compound & space group & system & method & remark & CBM depth below vacuum [eV] \\
\hline
In3Se2S & Cm & sheet, 2 layers & PBE+D3 & doubtful & 4.5 \\